## Ga1 In2 Sb3 (space group I-4m2)
DFT (PBEsol) results
Hill-averaged shear modulus G_H: 22.87 GPa
VRH Young's modulus: 58.71 GPa
elastic stiffness coefficient c11: 79.05 GPa
elastic stiffness coefficient c12: 21.27 GPa
elastic stiffness coefficient c13: 34.80 GPa
elastic stiffness coefficient c33: 66.61 GPa

## Pb4 S1 Se2 Te1 (space group P4/mmm)
GFN1-xTB (tight binding) results
Hill-averaged shear modulus G_H: 41.88 GPa
VRH Young's modulus: 110.2 GPa
elastic stiffness coefficient c11: 156.7 GPa
elastic stiffness coefficient c12: 133.3 GPa
elastic stiffness coefficient c13: 4.55 GPa
elastic stiffness coefficient c33: 295.8 GPa

## Ge2 Pd3 Ru3 Si1 (space group P-6)
PET-OMAD-S (machine-learned potential) results
Hill-averaged shear modulus G_H: 47.86 GPa
VRH Young's modulus: 133.0 GPa
elastic stiffness coefficient c11: 258.6 GPa
elastic stiffness coefficient c12: 199.2 GPa
elastic stiffness coefficient c13: 170.2 GPa
elastic stiffness coefficient c33: 221.9 GPa

## LiNbOsSn (space group F-43m)
MACE-MPA-0+D3(BJ) (machine-learned potential) results
Hill-averaged shear modulus G_H: 74.78 GPa
VRH Young's modulus: 201.5 GPa
elastic stiffness coefficient c11: 279.9 GPa
elastic stiffness coefficient c12: 189.6 GPa
elastic stiffness coefficient c44: 104.8 GPa
VRH Poisson's ratio: 0.347

## Mg1 Ni1 O2 (space group I4_1/amd)
MACE-MPA-0 (machine-learned potential) results
remark: not the ground state
Hill-averaged shear modulus G_H: 96.26 GPa
VRH Young's modulus: 239.7 GPa
elastic stiffness coefficient c11: 259.4 GPa
elastic stiffness coefficient c12: 97.84 GPa
elastic stiffness coefficient c13: 103.5 GPa
elastic stiffness coefficient c33: 282.7 GPa

## BeHgZn3S5 (space group R3m)
PET-OMat-S+D3(BJ) (machine-learned potential) results
Hill-averaged shear modulus G_H: 29.82 GPa
VRH Young's modulus: 78.84 GPa
elastic stiffness coefficient c11: 108.0 GPa
elastic stiffness coefficient c12: 52.43 GPa
elastic stiffness coefficient c13: 47.97 GPa
elastic stiffness coefficient c33: 158.8 GPa

## Hg1 Mg4 S1 Te4 (space group R3m)
PET-MAD-S 1.6 (machine-learned potential) results
Hill-averaged shear modulus G_H: 13.56 GPa
VRH Young's modulus: 36.45 GPa
elastic stiffness coefficient c11: 60.33 GPa
elastic stiffness coefficient c12: 28.49 GPa
elastic stiffness coefficient c13: 25.96 GPa
elastic stiffness coefficient c33: 69.61 GPa

## La3Au3Bi2SbH3 (space group R3)
DFT (PBEsol) results
Hill-averaged shear modulus G_H: 38.66 GPa
VRH Young's modulus: 98.47 GPa
elastic stiffness coefficient c11: 153.7 GPa
elastic stiffness coefficient c12: 55.47 GPa
elastic stiffness coefficient c13: 46.53 GPa

## Al1 Ge2 La1 Pt1 (space group I4mm)
SevenNet-l3i5 (machine-learned potential) results
Hill-averaged shear modulus G_H: 23.30 GPa
VRH Young's modulus: 64.66 GPa
elastic stiffness coefficient c11: 130.3 GPa
elastic stiffness coefficient c12: 72.37 GPa
elastic stiffness coefficient c13: 79.11 GPa
elastic stiffness coefficient c33: 141.0 GPa

## Mg3Cd2ZnTe6 (space group P3m1)
PET-OMat-S+D3(BJ) (machine-learned potential) results
Hill-averaged shear modulus G_H: 11.84 GPa
VRH Young's modulus: 32.30 GPa
elastic stiffness coefficient c11: 55.98 GPa
elastic stiffness coefficient c12: 34.08 GPa
elastic stiffness coefficient c13: 27.36 GPa
elastic stiffness coefficient c33: 67.83 GPa

## Ca2 Cd3 Se4 Te1 (space group Cm)
SevenNet-l3i5 (machine-learned potential) results
Hill-averaged shear modulus G_H: 21.71 GPa
VRH Young's modulus: 57.13 GPa
highest Γ-point phonon frequency of the simulation cell: 180.4 cm^-1
VRH Poisson's ratio: 0.316
longitudinal sound velocity v_l (polycrystalline): 3.836 km/s
transverse elastic wave velocity in the polycrystal: 1.991 km/s

## Au1 Co1 S2 (space group R-3m)
DFT (PBEsol) results
Hill-averaged shear modulus G_H: 46.19 GPa
VRH Young's modulus: 123.5 GPa
elastic stiffness coefficient c11: 174.1 GPa
elastic stiffness coefficient c12: 68.80 GPa
elastic stiffness coefficient c13: 89.17 GPa

## Cu2 Si1 (space group P4/nmm)
PET-OMat-S (machine-learned potential) results
Hill-averaged shear modulus G_H: 32.47 GPa
VRH Young's modulus: 89.59 GPa
elastic stiffness coefficient c11: 166.5 GPa
elastic stiffness coefficient c12: 106.2 GPa
elastic stiffness coefficient c13: 79.00 GPa
elastic stiffness coefficient c33: 266.2 GPa

## Ir1 K1 Te2 (space group P-3m1)
DFT (PBEsol) results
Hill-averaged shear modulus G_H: 28.39 GPa
VRH Young's modulus: 71.52 GPa
elastic stiffness coefficient c11: 114.0 GPa
elastic stiffness coefficient c12: 37.87 GPa
elastic stiffness coefficient c13: 27.49 GPa

## TiRuAl4 (space group Cmmm)
SevenNet-l3i5 (machine-learned potential) results
Hill-averaged shear modulus G_H: 41.75 GPa
VRH Young's modulus: 110.9 GPa
VRH Poisson's ratio: 0.328
longitudinal sound velocity v_l (polycrystalline): 6.497 km/s
transverse elastic wave velocity in the polycrystal: 3.284 km/s
Debye characteristic temperature from elastic data: 415.4 K

## α-B (space group R-3m), pressure: 7.5 GPa
PET-OMAD-S (machine-learned potential) results
Hill-averaged shear modulus G_H: 222.0 GPa
VRH Young's modulus: 496.2 GPa
elastic stiffness coefficient c11: 491.7 GPa
elastic stiffness coefficient c12: 72.10 GPa
elastic stiffness coefficient c13: 55.60 GPa
elastic stiffness coefficient c33: 602.1 GPa
expt.: B (phase not stated) at ambient pressure: shear modulus = 201 GPa (ceramic, ultrasonic velocity), Young's modulus = 393 GPa

## Ga1 Ti1 W6 (space group Amm2)
PET-OMat-S (machine-learned potential) results
Hill-averaged shear modulus G_H: 90.84 GPa
VRH Young's modulus: 240.9 GPa
VRH Poisson's ratio: 0.326
longitudinal sound velocity v_l (polycrystalline): 4.721 km/s
transverse elastic wave velocity in the polycrystal: 2.398 km/s
Debye characteristic temperature from elastic data: 317.3 K

## Ag1 Au2 Cu3 In2 (space group C222)
SevenNet-l3i5 (machine-learned potential) results
Hill-averaged shear modulus G_H: 9.18 GPa
VRH Young's modulus: 26.76 GPa
VRH Poisson's ratio: 0.458
longitudinal sound velocity v_l (polycrystalline): 3.231 km/s
transverse elastic wave velocity in the polycrystal: 0.897 km/s
Debye characteristic temperature from elastic data: 119.0 K

## Ca2 La1 Ni1 (space group P4mm)
PET-OMat-S (machine-learned potential) results
Hill-averaged shear modulus G_H: 12.15 GPa
VRH Young's modulus: 31.91 GPa
elastic stiffness coefficient c11: 65.60 GPa
elastic stiffness coefficient c12: 12.80 GPa
elastic stiffness coefficient c13: 16.51 GPa
elastic stiffness coefficient c33: 39.67 GPa

## In5GaP4Sb2 (space group C222)
SG4 results
Hill-averaged shear modulus G_H: 26.17 GPa
VRH Young's modulus: 68.38 GPa
VRH Poisson's ratio: 0.307
empirical Vickers hardness estimate: 3.951 GPa
longitudinal sound velocity v_l (polycrystalline): 4.258 km/s
transverse elastic wave velocity in the polycrystal: 2.249 km/s

## Se5 Sn3 Te1 (space group R3)
DFT (LDA) results
Hill-averaged shear modulus G_H: 17.66 GPa
VRH Young's modulus: 45.51 GPa
highest Γ-point phonon frequency of the simulation cell: 232.1 cm^-1
ΔE_mix vs. P-3m1 SnSe2 and P-3m1 SnTe2: 16.12 meV atom⁻¹
VRH Poisson's ratio: 0.289

## Hf2 S3 Ti1 (space group P-62c)
hybrid DFT (HSE06) results
Hill-averaged shear modulus G_H: 105.2 GPa
VRH Young's modulus: 258.4 GPa
highest Γ-point phonon frequency of the simulation cell: 383.2 cm^-1
ΔE_mix vs. P-6m2 TiS and P-6m2 HfS: 16.40 meV atom⁻¹
VRH Poisson's ratio: 0.228
longitudinal sound velocity v_l (polycrystalline): 5.926 km/s

## As1 Lu2 O8 V1 (space group I-4m2)
DFT (PBEsol) results
Hill-averaged shear modulus G_H: 59.03 GPa
VRH Young's modulus: 156.1 GPa
elastic stiffness coefficient c11: 262.3 GPa
elastic stiffness coefficient c12: 49.33 GPa
elastic stiffness coefficient c13: 96.24 GPa
elastic stiffness coefficient c33: 330.2 GPa

## Cu5 In1 P1 (space group P4/mmm)
PET-OMat-S (machine-learned potential) results
Hill-averaged shear modulus G_H: 36.56 GPa
VRH Young's modulus: 98.76 GPa
elastic stiffness coefficient c11: 160.3 GPa
elastic stiffness coefficient c12: 79.37 GPa
elastic stiffness coefficient c13: 88.42 GPa
elastic stiffness coefficient c33: 160.6 GPa

## Au2 Sb1 Sn1 (space group Pm)
MACE-MPA-0 (machine-learned potential) results
Hill-averaged shear modulus G_H: 16.77 GPa
VRH Young's modulus: 46.41 GPa
VRH Poisson's ratio: 0.384
longitudinal sound velocity v_l (polycrystalline): 2.791 km/s
transverse elastic wave velocity in the polycrystal: 1.211 km/s
Debye characteristic temperature from elastic data: 143.1 K

## In2 N1 Ni6 (space group Fm-3m)
DFT (PBEsol) results
Hill-averaged shear modulus G_H: 59.12 GPa
VRH Young's modulus: 160.0 GPa
elastic stiffness coefficient c11: 234.2 GPa
elastic stiffness coefficient c12: 155.7 GPa
elastic stiffness coefficient c44: 77.81 GPa
VRH Poisson's ratio: 0.353

## Li1 Nb1 O6 Se1 (space group R3)
DFT (PBEsol) results
Hill-averaged shear modulus G_H: 109.0 GPa
VRH Young's modulus: 254.7 GPa
elastic stiffness coefficient c11: 249.5 GPa
elastic stiffness coefficient c12: 21.80 GPa
elastic stiffness coefficient c13: 85.69 GPa
elastic stiffness coefficient c33: 285.7 GPa

## Br1 I2 La1 (space group Cmcm)
optB88-vdW results
Hill-averaged shear modulus G_H: 9.89 GPa
VRH Young's modulus: 25.64 GPa
VRH Poisson's ratio: 0.296

## Ni4 Pd1 Zn5 (space group P4/mmm)
MACE-MPA-0 (machine-learned potential) results
remark: doubtful: it relaxed to a cell whose proportions differ from the given one's by over 8%
Hill-averaged shear modulus G_H: 39.52 GPa
VRH Young's modulus: 108.2 GPa
elastic stiffness coefficient c11: 146.4 GPa
elastic stiffness coefficient c12: 132.6 GPa
elastic stiffness coefficient c13: 131.9 GPa
elastic stiffness coefficient c33: 155.6 GPa

## Au1 Cu1 Ga1 In1 Se2 Te2 (space group P1)
DFT (r2SCAN) results
Hill-averaged shear modulus G_H: 19.54 GPa
VRH Young's modulus: 51.55 GPa
ΔE_mix vs. I-4 AuCuInGaTe4 and I-4 AuCuInGaSe4: 9.061 meV atom⁻¹
VRH Poisson's ratio: 0.319
longitudinal sound velocity v_l (polycrystalline): 3.361 km/s
transverse elastic wave velocity in the polycrystal: 1.732 km/s

## Cd2 Cl4 I2 Mn1 (space group C2/m)
rVV10 results
Hill-averaged shear modulus G_H: 7.88 GPa
VRH Young's modulus: 20.89 GPa
highest Γ-point phonon frequency of the simulation cell: 211.8 cm^-1
maximum site-projected spin moment: 4.456 μB
ΔE_mix vs. P-31m Cd2MnI6 and P-31m Cd2MnCl6: 8.237 meV atom⁻¹
VRH Poisson's ratio: 0.326

## B2 Ba1 O6 Pb1 (space group R-3)
MACE-MPA-0 (machine-learned potential) results
Hill-averaged shear modulus G_H: 30.85 GPa
VRH Young's modulus: 82.38 GPa
elastic stiffness coefficient c11: 162.6 GPa
elastic stiffness coefficient c12: 65.63 GPa
elastic stiffness coefficient c13: 58.03 GPa
elastic stiffness coefficient c33: 93.78 GPa